Computed values

Q: What does HSE06 with independent particles, at long wavelengths give for La2PtO4 (#64)?
A: The static birefringence Δn (HSE06, IPA) is 0.209 and the HSE06 independent-particle refractive index in the long-wavelength limit is 2.25.